{"compound": "dried amorphous SiO2, with strained, exposed Si and 1.4 free OH per nm²", "system": "MoCl5 adsorbed on a full inhibitor layer of aniline (bound by aniline → C6H6N* + H*; 1.4 per nm²), 1.45 nm² cell", "method": "transition-state theory on r²SCAN+rVV10", "remark": "not checked against measurements; one patch of a glass that a learned potential made; the slab has a lower form; with estimated vibrations", "Arrhenius desorption activation energy of the intact molecule at 400 °C [eV]": 1.07, "log10 of the prefactor of molecular desorption in s⁻¹ at 400 °C": 17.8, "decadic logarithm of the molecular desorption rate constant in s⁻¹ at 250 °C": 7.5, "decadic logarithm of the molecular desorption rate constant in s⁻¹ at 400 °C": 9.8, "decadic logarithm of the molecular desorption rate constant in s⁻¹ at 550 °C": 11.3}